Computed values

1. CH2CH2I(ads) on O-precovered Ru(0001) with an O areal density of 9.8 × 10^14 cm⁻², 1.02 nm² cell: r²SCAN+rVV10//rev-vdW-DF2 (remark: the same calculation in rev-vdW-DF2 missed its lab check on clean surfaces) formation energy (against CH4(g), HI(g) and H2(g)) 0.86 eV
2. Hf-on-Ga substitutional defect near the amorphous Al2O3/amorphous InGaZnO4 heterointerface, 0.4 Å into the amorphous InGaZnO4 from interface 2, at a site bonded to 5 O, Fermi level at the VBM of amorphous InGaZnO4, against hcp Hf and α-Ga: HISS (remark: one site in one model; a hybrid's energy for a metal is a doubtful reference; not checked against measurements) formation energy (charge +1) -8.37 eV
3. SiH2I on the Si-terminated (110) surface of Mo3Si precovered with 7.4 Br/nm², 1.35 nm² cell: r²SCAN+rVV10//rev-vdW-DF2 (remark: the same calculation in rev-vdW-DF2 missed its lab check on clean surfaces; the layer rearranges into a higher form than its reference, and a lower one may exist) formation energy (against SiH4(g), HI(g) and H2(g)) -0.48 eV
4. N-for-O substitution in the near-interface region of SiO2 on polar-oriented 4H-SiC, 0.9 Å into the amorphous SiO2 from interface 1, the Si face, (0001), of 4H-SiC against SiO2, at a site bonded to 2 Si, Fermi level at the VBM of 4H-SiC, against N2 molecules and O2 molecules: HISS (remark: one site in one model; not checked against measurements) formation energy (charge 0) 5.45 eV, formation energy (charge -1) 6.94 eV
5. interstitial O in amorphous In-Zn-O with an In/Zn atomic ratio of 2/1, at a site where it rests at charge 0 as a peroxide ion, with O bonded to In at 2.21 Å, In at 2.27 Å, In at 2.27 Å, and O bonded to In at 2.09 Å, In at 2.36 Å, In at 2.64 Å, Fermi level at the conduction band minimum, against ½O2: HSE06 hybrid DFT (remark: a learned potential made the glass; not checked against measurements, and a related check on crystals missed; one site in one model; includes a lasting rearrangement of the glass) formation energy (charge -2) -0.54 eV
6. missing Ge atom close to the GeO2/Ge(001) heterointerface, 8.4 Å into the Ge from interface 2, at a site bonded to 4 Ge, Fermi level at the VBM of Ge, against Ge: HISS (remark: one site in one model; not converged with the cell's size; not checked against measurements) formation energy (charge +1) 3.92 eV, formation energy (charge -1) 4.07 eV, formation energy (charge -2) 4.51 eV, formation energy (charge -3) 5.30 eV
7. SiH3SiH2SiH2 adsorbed on Si-terminated IrSi(011) (axes b < a < c) precovered with 8.9 Cl per nm², 1.57 nm² cell: rev-vdW-DF2 (remark: this method missed its lab check on clean surfaces) formation energy (against SiH4(g) and H2(g)) -0.99 eV
8. Al(C2H5)3F adsorbed on Al/Ru-terminated RuAl(110): RPBE//rev-vdW-DF2 (remark: the same calculation in rev-vdW-DF2 missed its lab check; a bond is so stretched that an adsorbate may be little more than its pieces; some starts fell apart, so it may be short-lived) formation energy (against Al(s), CH4(g), HF(g) and H2(g)) 3.75 eV
9. O vacancy near the interface of HfO2/SiO2 on Si(001) (model 2), 1.0 Å into the amorphous SiO2 from interface 3, the second interface of SiO2 with HfO2, at a site bonded to 2 Si, Fermi level at the VBM of Si, against O2 molecules: HSE06 hybrid DFT (remark: one site in one model; not checked against measurements) formation energy (charge +1) 6.30 eV, formation energy (charge 0) 5.67 eV
10. near-interface V_Ga at the Al2O3/In0.5Ga0.5As(001) interface, As-terminated, 2.4 Å into the In0.5Ga0.5As from interface 1, the upper As-terminated (001) face of In0.5Ga0.5As against Al2O3, at a site bonded to 4 As, Fermi level at the VBM of In0.5Ga0.5As, against α-Ga: r2SCAN meta-GGA (remark: one site in one model; includes a wider rearrangement of the stack; the carrier is trapped on other atoms nearby; not converged with the cell's size; not checked against measurements) formation energy (charge -2) 2.39 eV
11. Al(Me-amd)(CH3) adsorbed on Al-terminated NiAl(100), Me-amd: N,N'-dimethylacetamidinate: rev-vdW-DF2 (remark: this method missed its lab check) formation energy (against Al(s), CH4(g), NH3(g) and H2(g)) 1.24 eV
12. O interstitial near the m-HfO2(001)/a-SiO2 interface, 2.2 Å into the monoclinic HfO2 from interface 1, bonded to 2 Hf + 1 O at charge +2, bonded to 2 Hf + 1 Si at charge -2, Fermi level at the VBM of monoclinic HfO2, against O2 molecules: HSE06 hybrid DFT (remark: one site in one model; its depth differs with its charge; not checked against measurements) formation energy (charge +1) -0.48 eV
13. an O vacancy near the interface of amorphous Al2O3 on SnO(001), 3.8 Å into the amorphous Al2O3 from interface 2, at a site bonded to 3 Al, Fermi level at the VBM of SnO, against O2 molecules: HSE06+D3(BJ) (remark: one site in one model; a nearby site is lower; a lower state of another sort isn't counted; not converged with the cell's size; a lower structure may be missing; not checked against measurements) formation energy (charge +2) 8.13 eV
14. interstitial O near the interface of SiO2 on Si(001) (model 2), 2.4 Å into the Si from interface 1, bonded to 2 Si at charge 0, Fermi level at the VBM of Si, against O2 molecules: HSE06 hybrid DFT (remark: one site in one model; not checked against measurements) formation energy (charge 0) -2.88 eV
15. Si on Hf's site near the interface of HfO2 on Si(001), 6.2 Å into the amorphous HfO2 from interface 2, the lower (001) face of Si against HfO2, at a site bonded to 6 O, Fermi level at the VBM of Si, against Si and hcp Hf: r2SCAN meta-GGA (remark: one site in one model; includes a wider rearrangement of the stack; not converged with the cell's size; not checked against measurements) formation energy (charge 0) 2.77 eV
16. Al(CH3)2Cl2 on the Al/Cu-terminated (101) facet of the θ phase of CuAl2: optB88-vdW//rev-vdW-DF2 (remark: the same calculation in rev-vdW-DF2 missed its lab check) formation energy (against Al(s), CH4(g), HCl(g) and H2(g)) -2.67 eV
17. interstitial oxygen near the interface of a HfO2/SiO2 stack on Si0.75Ge0.25(001) strained to the Si lattice, 0.0 Å into the Si0.75Ge0.25 from interface 1, the upper (001) face of Si0.75Ge0.25 against SiO2, bonded to 2 Si at charge 0, bonded to 2 Si at charge -2, Fermi level at the VBM of Si0.75Ge0.25, against O2 molecules: HSE06 hybrid DFT (remark: one site in one model; its rebonding leaves an atom further out short of a bond; not converged with the cell's size; not checked against measurements) formation energy (charge -1) -0.85 eV
18. V_Si defect in the near-interface region of SiO2-on-Si0.75Ge0.25(001) with Si0.75Ge0.25 pseudomorphically strained to Si, 2.2 Å into the Si0.75Ge0.25 from interface 1, at a site bonded to 1 Ge + 3 Si, Fermi level at the VBM of Si0.75Ge0.25, against Si: HSE06 hybrid DFT (remark: one site in one model; includes a wider rearrangement of the stack; not checked against measurements) formation energy (charge 0) 1.90 eV
19. an interstitial O2 molecule in amorphous In-Zn oxide (In:Zn = 1:2), at a site beside a void where it rests at charge 0 as a triplet O2 molecule, with O bonded to Zn at 2.25 Å, Zn at 2.41 Å, and O bonded to no metal, Fermi level at the conduction band minimum, against O2 gas: HSE06 (relaxed in HSE06) (remark: a learned potential made the glass; not checked against measurements, and a related check on crystals missed; without dispersion; one site in one model) formation energy (charge -2) 0.32 eV
20. Ni(cyclo[CCHCHCHCH]) adsorbed on Al-terminated Ni2Al3(10-11): rev-vdW-DF2 (remark: this method missed its lab check) formation energy (against Ni(s), CH4(g) and H2(g)) 4.23 eV
21. ZrSi2 in Cmcm, neutral Si vacancy, rich limits set by the pure elements or spontaneous vacancies, ignoring other compounds: RPBE on r²SCAN geometries (remark: not checked against measurements) formation energy (Zr-rich) 0.00 eV, formation energy (Si-rich) 0.83 eV
22. CCCO adsorbed on Rh(100): optB88-vdW//rev-vdW-DF2 (remark: the same calculation in rev-vdW-DF2 missed its lab check) formation energy (against CH4(g), H2O(g) and H2(g)) 4.18 eV
23. COOH* on hfac-precovered Ir(111) (1.9 hfac/nm²), 1.61 nm² cell, hfac: hexafluoroacetylacetonate: optB88-vdW//rev-vdW-DF2 (remark: the same calculation in rev-vdW-DF2 missed its lab check on clean surfaces) formation energy (against H2O(g), CH4(g) and H2(g)) 1.09 eV
24. SiH3SiHSiH3 adsorbed on Si-terminated HfSi(210) (axes b < c < a): optB88-vdW//rev-vdW-DF2 (remark: the same calculation in rev-vdW-DF2 missed its lab check) formation energy (against SiH4(g) and H2(g)) -1.96 eV
25. Si-on-Al substitutional defect near the amorphous Al2O3/amorphous InGaZn4O7 heterointerface, 2.0 Å into the amorphous Al2O3 from interface 1, at a site bonded to 4 O, Fermi level at the VBM of amorphous InGaZn4O7, against Si and fcc Al: HISS (remark: one site in one model; not converged with the cell's size; a hybrid's energy for a metal is a doubtful reference; not checked against measurements) formation energy (charge +1) -2.32 eV
26. O_i near the interfaces of the ZrO2/SiO2/Si(001) stack, 0.9 Å into the amorphous SiO2 from interface 1, the upper (001) face of Si against SiO2, bonded to 2 Si at charge +1, bonded to 2 Si at charge -2, Fermi level at the VBM of Si, against O2 molecules: HISS (remark: one site in one model; its rebonding leaves an atom further out short of a bond; the defect moves or rebonds away from this site; not converged with the cell's size; not checked against measurements) formation energy (charge +1) -1.44 eV, formation energy (charge 0) -1.18 eV, formation energy (charge -1) -0.29 eV
27. Zn-on-Si substitutional defect near the amorphous SiO2/amorphous InGaZnO4 heterointerface, 2.1 Å into the amorphous SiO2 from interface 2, at a site bonded to 4 O, Fermi level at the VBM of amorphous InGaZnO4, against hcp Zn and Si: HSE06 hybrid DFT (remark: one site in one model; includes a wider rearrangement of the stack; not converged with the cell's size; a hybrid's energy for a metal is a doubtful reference; not checked against measurements) formation energy (charge +1) 7.98 eV, formation energy (charge 0) 7.18 eV, formation energy (charge -1) 9.08 eV, formation energy (charge -2) 10.92 eV
28. CH3CH(CH3)NC(CH2)NCH(CH3)CH3 adsorbed on the Co/Si termination of CoSi2(110): optB88-vdW//rev-vdW-DF2 (remark: the same calculation in rev-vdW-DF2 missed its lab check) formation energy (against CH4(g), NH3(g) and H2(g)) 5.59 eV
29. missing Si atom close to the Al2O3/Si(001) heterointerface, 4.6 Å into the Si from interface 1, the upper (001) face of Si against Al2O3, at a site bonded to 4 Si, Fermi level at the VBM of Si, against Si: HISS (remark: one site in one model; a nearby site is lower; a lower state of another sort isn't counted; not checked against measurements) formation energy (charge +2) 3.82 eV
30. an O vacancy near the interface of amorphous SiO2 on β-Ga2O3(-201), 1.2 Å into the β-Ga2O3 from interface 2, at a site bonded to 3 Ga + 1 Si, Fermi level at the VBM of β-Ga2O3, against O2 molecules: r2SCAN meta-GGA (remark: one site in one model; not checked against measurements) formation energy (charge +1) 4.04 eV, formation energy (charge 0) 6.08 eV
31. CH2NC adsorbed on Al/Cu-terminated η2-CuAl (001) (b < c < a axis convention): rev-vdW-DF2 (remark: this method missed its lab check) formation energy (against CH4(g), NH3(g) and H2(g)) 3.17 eV
32. Ga_i near the a-Al2O3/a-InGa3Zn2O8 interface, 6.8 Å into the amorphous InGa3Zn2O8 from interface 1, bonded to 4 O at charge +3, bonded to 1 In + 3 O at charge +1, Fermi level at the VBM of amorphous InGa3Zn2O8, against α-Ga: HISS (remark: one site in one model; not converged with the cell's size; a hybrid's energy for a metal is a doubtful reference; not checked against measurements) formation energy (charge +3) -10.67 eV, formation energy (charge +1) -3.55 eV